DFT results

r²SCAN run on ZrCu2Ga2 in I4/mmm, no. 139 finished: smallest gallium–gallium separation d_min = 2.36 Å, shortest Cu–Ga distance = 2.38 Å, shortest Zr–Ga distance = 2.98 Å
r²SCAN run on Ti3GaC in Pm-3m, no. 221 finished: shortest Ti–C distance = 2.07 Å, shortest Ti–Ga distance = 2.93 Å